{"compound": "MoNbN2", "space_group": "P-6m2", "system": "+1.12% shear strain between [0001] and [11-20]", "method": "GGA-PBE", "density of states within about 0.2 eV of the Fermi level [states/eV per atom]": 0.474, "mean Fermi velocity [10⁵ m/s]": 3.806, "energy relative to the unstrained cell [meV/atom]": 0.388, "shear stress [GPa]": 1.105}
{"compound": "hexagonal Ti3Bi", "space_group": "P63/mmc", "method": "rev-vdW-DF2", "density of states within about 0.2 eV of the Fermi level [states/eV per atom]": 1.513}
{"compound": "rhombohedral CoFe", "space_group": "R-3m", "method": "revPBE", "density of states within about 0.2 eV of the Fermi level [states/eV per atom]": 1.094, "mean Fermi velocity [10⁵ m/s]": 2.919, "spin polarisation near the Fermi level [%]": -52.58, "largest spin moment on one atom [μB]": 2.493, "measured": "CoFe (CuZn type, Pm-3m): ordered moment 3 μB (for Fe, ordered state)"}
{"compound": "SnSi4Ge5", "space_group": "R3m", "system": "-0.75% biaxial strain in the (0001) plane", "method": "GGA-PBEsol", "density of states within about 0.2 eV of the Fermi level [states/eV per atom]": 0.083, "energy relative to the unstrained cell [meV/atom]": 1.343, "mean in-plane stress, positive in tension [GPa]": -1.211}
{"compound": "cubic Sc3PbC", "space_group": "Pm-3m", "system": "+1.5% biaxial strain in the (001) plane", "method": "GGA-PBE", "density of states within about 0.2 eV of the Fermi level [states/eV per atom]": 0.542, "energy relative to the unstrained cell [meV/atom]": 5.864, "mean in-plane stress, positive in tension [GPa]": 3.229}
{"compound": "hexagonal WReS4", "space_group": "P-6m2", "method": "LDA (VWN)", "density of states within about 0.2 eV of the Fermi level [states/eV per atom]": 0.590, "spin polarisation near the Fermi level [%]": 8.14, "largest spin moment on one atom [μB]": 0.233}
{"compound": "tetragonal Cu6InSn", "space_group": "P4/mmm", "system": "on the lattice of Ag6InSn", "method": "GGA-PBE", "remark": "doubtful", "density of states within about 0.2 eV of the Fermi level [states/eV per atom]": 0.413}
{"compound": "rock-salt HfN", "method": "GGA-PBEsol", "density of states within about 0.2 eV of the Fermi level [states/eV per atom]": 0.300, "mean Fermi velocity [10⁵ m/s]": 11.02}
{"compound": "monoclinic NiAg3Al3", "space_group": "Cm", "method": "GGA-PBE", "density of states within about 0.2 eV of the Fermi level [states/eV per atom]": 0.238}
{"compound": "orthorhombic W2CoB2", "space_group": "Immm", "system": "at 4 GPa", "method": "GGA-PBEsol", "density of states within about 0.2 eV of the Fermi level [states/eV per atom]": 0.471}
{"compound": "tetragonal Ti2Nb2VN5", "space_group": "I4mm", "method": "SCAN", "density of states within about 0.2 eV of the Fermi level [states/eV per atom]": 0.491}
{"compound": "orthorhombic VOSe", "space_group": "Cmmm", "method": "GGA-PBE", "density of states within about 0.2 eV of the Fermi level [states/eV per atom]": 0.559, "spin polarisation near the Fermi level [%]": 85.45, "largest spin moment on one atom [μB]": 1.557}
{"compound": "trigonal NaAu2Ag2P4", "space_group": "P-3m1", "method": "DFT-LDA", "density of states within about 0.2 eV of the Fermi level [states/eV per atom]": 0.403}
{"compound": "rhombohedral Ti3V2N5", "space_group": "R-3m", "system": "+3% uniaxial strain along [0001]", "method": "GGA-PBEsol", "density of states within about 0.2 eV of the Fermi level [states/eV per atom]": 0.511, "uniaxial stress, positive in tension [GPa]": 12.35}
{"compound": "orthorhombic W4Pt3", "space_group": "Fmm2", "system": "on the lattice of W4Ag3", "method": "vdW-DF-cx", "density of states within about 0.2 eV of the Fermi level [states/eV per atom]": 0.783}
{"compound": "orthorhombic Ag3Cu3Sn2", "space_group": "Pmm2", "system": "+2% biaxial strain in the (001) plane, other dimensions held", "method": "GGA-PBEsol", "density of states within about 0.2 eV of the Fermi level [states/eV per atom]": 0.265, "mean in-plane stress, positive in tension [GPa]": 4.234}